Simulation summary

When the Se(Cl) defect (1-fold site) in Cl8 Hg2 Pd1 Rb2 (C2/m, no. 12) (substituted fraction x = 1/16) is calculated with DFT (PBEsol), the net spin moment of the cell is 1 μB and the largest spin moment on one atom is 0.313 μB.
When the Mn(Nb) defect in monoclinic aluminum niobate (substituted fraction x = 1/6) is calculated with DFT (r2SCAN), the net spin moment of the cell is 2 μB and the largest spin moment on one atom is 1.881 μB.
When the (10-10) Au2 Cu1 Mg3 Y3 surface (P-62m, no. 189) (13.0 Å thick) is calculated with r2SCAN+SOC (remark: doubtful: it includes the strain energy of another functional's geometry), the surface energy is 1.33 J/m².
We ran SevenNet-0 (machine-learned potential) on Ag2 B1 Ba1 Se4 (I-42m, no. 121) and found that its lowest optical phonon at the zone centre (negative if imaginary) is 15.00 cm⁻¹.
When Nb2TaMo3W3 (Cm) is calculated with HISS, the calculated band gap is 0.00 eV.
We ran HSE12s on the Ga(Ta) defect in B-tantalum pentoxide (25% Ga doping) and found that its calculated widest gap near the Fermi level is 3.049 eV, its calculated gap between filled and empty levels is 3.049 eV, its net spin moment of the cell is 2 μB and its largest spin moment on one atom is 0.759 μB. Experimentally, undoped Ta2O5 (phase not stated) has a band gap of 4.2 eV (300 K).
When the Bi(Si) defect in Pd5 Si2 Y2 (P4/mmm, no. 123) (substituted fraction x = 1/8) is calculated with r2SCAN+SOC, the density of states within about 0.4 eV of the Fermi level is 0.322 states/eV per atom.
When the (11-20) Co1 Cu1 S2 surface (R-3m, no. 166) (8.3 Å thick) is calculated with r2SCAN+rVV10, the electron affinity is 5.39 eV.
When the Li(Mg) defect in Ga3 Mg1 Pt1 (I4mm, no. 107) (20% Li doping) is calculated with DFT (PBEsol), the density of states within about 0.4 eV of the Fermi level is 0.365 states/eV per atom.
When the Mg(In) defect (next to 2 As and 2 P) in As2 Ga1 In5 P4 (P-4m2, no. 115) (substituted fraction x = 1/10) is calculated with hybrid DFT (HSE06), the calculated widest gap near the Fermi level is 1.019 eV and the calculated gap between filled and empty levels is 0.000 eV.
When the Al(In) defect (12-fold site) in In4 Rh2 Sc3 (P-6, no. 174) (substituted fraction x = 1/12) is calculated with optB88-vdW (remark: doubtful: it includes the strain energy of another functional's geometry), the substitution energy is -0.55 eV.
When the (110) Br4 Cs2 F2 Ta1 surface (C2/m, no. 12) (12.2 Å thick) is calculated with BEEF-vdW (remark: doubtful: it includes the strain energy of another functional's geometry), the surface energy is 0.11 J/m².
When a neutral Ag-on-Mg antisite in MgAg2Cu (I-4m2) (36-atom cell, from the pure elements) is calculated with DFT (r2SCAN), the defect formation energy is 0.60 eV.
When the (010) Br5 Fr2 Na3 surface (C2/m, no. 12) (9.3 Å thick) is calculated with DFT (PBEsol), the electron affinity is 2.16 eV.
When Ba1 Cl2 H1 (P2/m, no. 10) is calculated with DFT (PBEsol), the energy of formation is -1.98 eV per atom.
When the (11-20) surface of WSiC2 (R3m) (9.3 Å film) is calculated with DFT-LDA, the work function is 4.87 eV.
When Cu1 N9 Ta8 (R3m, no. 160) (close dopant pair) is calculated with PET-OMAD-S (machine-learned potential), the interaction energy of the pair (negative for attraction) is -0.813 eV.
When the (110) Al1 Ga1 In1 P3 surface (Cmc2₁, no. 36) (11.6 Å thick) is calculated with hybrid DFT (HSE06), the ionization potential is 5.87 eV.
When the Zn(Pt) defect (site 1 of 4) in In2 Pt9 W1 (P4/mmm, no. 123) (5.56% Zn doping) is calculated with hybrid DFT (HSE06), the density of states within about 0.4 eV of the Fermi level is 0.347 states/eV per atom.
We ran r2SCAN+SOC on the (010) Ge1 Ir6 Zn5 surface (Cmmm, no. 65) (12.7 Å thick) and found that its work function is 4.96 eV.
When a neutral Yb vacancy in YbMn2Ge2 (I4/mmm) (25-atom cell) is calculated with DFT (PBEsol), the net spin moment of the cell is 20.34 μB and the largest spin moment on one atom is 2.129 μB.
We ran hybrid DFT (HSE06) on Al1 Ba1 Ge1 Zn2 (I4mm, no. 107) and found that its density of states within about 0.2 eV of the Fermi level is 0.276 states/eV per atom.
We ran BLYP on the (11-20) surface of SrPdP (P-6m2) (10.2 Å film) and found that its density of states within about 0.2 eV of the Fermi level is 0.588 states/eV per atom.
When the neutral Cs(K) defect in As2 Cs2 Hg1 K2 (R-3m, no. 166) (28-atom supercell, referenced to the pure elements) is calculated with MS-B86bl (remark: doubtful: it includes the strain energy of another functional's geometry), the defect formation energy is 0.15 eV.